First-principles data

Formula	Space group	Case	observed	Method	Remark	Result
Al₃AsSb₂	Imm2	(001)-plane biaxial strain: +2.4%, cell clamped out of plane	-	DFT-LDA	-	lowest optical-branch frequency at the BZ center (negative for an imaginary mode) 68.08 cm^-1
Ga4GeTe8	C2/m	-	-	DFT-LDA	-	DOS within ~0.4 eV of EF 0.266 states/eV per atom
SnPbSi6	R3m	-1.5% biaxial strain in the (0001) plane	-	PET-MAD-S 1.6 (machine-learned potential)	-	total energy per atom referenced to zero strain 5.343 meV atom⁻¹; mean biaxial stress (tension positive) -2.388 GPa
RuMnSe₄	Cmmm	-	-	DFT (PBE)	-	calculated E_gap 0.00 eV
ordered Ge₀.₅Si₂.₅N₄	R3̄m	(0001)-plane biaxial strain: +1.5%, cell clamped out of plane	-	DFT (PBEsol)	-	mean nearest-neighbor separation 1.837 Å; shortest Si–neighbor distance in the first coordination shell 1.802 Å; maximum first-shell Si–neighbour separation r_max 1.929 Å
CaMg₂Bi₂	P3̄m1	-	-	HSE06@PBE	-	calculated E_gap 1.17 eV
NaH₂N	I4̄	-	NaH2N (Fddd): formation enthalpy = -123.8 kJ/mol (298.15 K)	r2SCAN meta-GGA	doubtful: it includes the strain energy of another functional's geometry	ΔHf -0.44 eV/atom
In6AsSb5	P3m1	-	-	r2SCAN meta-GGA	-	unit-cell parameter a 4.588 Å; c 22.46 Å; calculated density 5.566 g/cm3; mean nearest-neighbor separation 2.788 Å; shortest Sb–neighbor distance in the first coordination shell 2.821 Å; maximum first-shell Sb–neighbour separation r_max 2.848 Å
V₃Cr₂Ga₆	Pmmn	-	-	DFT (PBE)	-	net magnetic moment μ 0.05 Bohr magnetons per atom
TlSe-type KInS₂	-	in the TlInS₂ lattice	-	DFT (PBEsol)	without LO-TO splitting	highest phonon wavenumber at q = 0 (without LO–TO splitting) 335 cm^-1
ordered Ta₀.₇₅Nb₀.₂₅N	C2	+3.38% shear deformation between [010] and [100]	-	GW (G₀W₀@PBE)	-	calculated minimum vertical band gap 0.988 eV
MoRhIr₂	P3m1	-	-	SevenNet-0 (machine-learned potential)	-	G_VRH 56.98 GPa; E_VRH 160.4 GPa; C11 365.4 GPa; C12 271.4 GPa; C13 228.5 GPa; C33 410.6 GPa
Ba3ZrTi2O9	Cmm2	+1.6% biaxial strain in the (100) plane	-	DFT (PBEsol)	-	total energy per atom referenced to zero strain 5.446 meV atom⁻¹; mean biaxial stress (tension positive) 4.229 GPa
hcp Ir	P63/mmc	-	Ir (Fm-3m): Young's modulus = 530 GPa; Ir (fcc, Fm-3m): shear modulus = 210 GPa	DFT (PBE)	-	DOS within ~0.2 eV of EF 1.163 states/eV per atom; Fermi velocity averaged over the Fermi surface 5.473 10⁵ m/s; G_VRH 152.2 GPa; E_VRH 399.8 GPa; C11 619.1 GPa; C12 208.6 GPa
AgGeF6	P-1	-	-	PBE+D3(BJ)	-	DOS within ~0.2 eV of EF 0.624 states/eV per atom
HfWO₅	Pmn2₁	P = 16 GPa	-	TPSS	-	electron band mass 0.60 mₑ
ordered Hf₀.₅Zr₀.₅O₂	P4̄m2	-	-	r2SCAN meta-GGA	doubtful	hole effective mass (harmonic mean over directions) 1.281 mₑ
Ta₂NbMoCo₈	P3m1	+1.6% strain applied along the [0001] axis	-	r2SCAN meta-GGA	-	net magnetic moment μ 1.27 Bohr magnetons per atom
AgSe	C2/c	-	-	DFT-LDA	-	ΔHf -0.02 eV/atom
Rb₂CuV₂O₇	Cc	-	-	PBE+U	-	net magnetic moment μ 0.00 Bohr magnetons per atom
ZnSiO₃	C2/m	ε_biax = -0.8% in the (010) plane	-	rigid-ion Morse (force field)	doubtful: it relaxed to a cell whose proportions differ from the given one's by over 8%	total energy per atom referenced to zero strain 0.856 meV atom⁻¹; mean biaxial stress (tension positive) -1.553 GPa
CaLaBi₂O₆	Fm3̄m	-	-	r2SCAN meta-GGA	doubtful: it includes the strain energy of another functional's geometry	ΔHf -1.80 eV/atom
Co₄Fe₄CO	Pmmm	-	-	DFT (PBEsol)	-	DOS within ~0.2 eV of EF 0.720 states/eV per atom; spin polarisation near the Fermi level -40.83 %; maximum atom-resolved spin moment 2.998 μB
Hf3Zr2N5	Immm	+2% biaxial strain in the (100) plane	-	PET-OMAD-S (machine-learned potential)	-	atomic volume 11.8 Å³ per atom
Al2PAs	R3m	-	-	RPBE	-	hole effective mass (harmonic mean over directions) 0.297 mₑ
HfMoSe₅	I4mm	-	-	DFT (PBEsol)	-	ΔHf -0.20 eV/atom
ordered Ta₀.₅Nb₀.₅Se₄	P422	-	-	r2SCAN meta-GGA	-	DOS within ~0.2 eV of EF 0.241 states/eV per atom
ordered AlP₀.₇₅As₀.₂₅	Cm	-	-	PET-OMat-S (machine-learned potential)	-	ΔHf -0.59 eV/atom
Ba₂SnPbO₆	P4/mmm	-	-	WC	doubtful	DOS within ~0.2 eV of EF 0.078 states/eV per atom
CdRh₂O₄ spinel	-	in the ZnRh₂O₄ lattice	-	DFT (PBE)	doubtful	direction-averaged optical dielectric constant 8.662; directionally averaged long-wavelength refractive index 2.943
MnTl3Al2	P321	-	-	DFT (PBE)	-	unit-cell parameter a 5.630 Å; c 10.10 Å
Zr₁₀AlPb₆Sn	P3̄1m	+0.75% strain applied along the [112̄0] axis	-	r2SCAN meta-GGA	-	c 5.971 Å; calculated density 9.326 g/cm3; mean nearest-neighbor separation 2.929 Å; shortest Pb–neighbor distance in the first coordination shell 3.029 Å; maximum first-shell Pb–neighbour separation r_max 3.779 Å; mean transverse strain ε_trans -0.179 %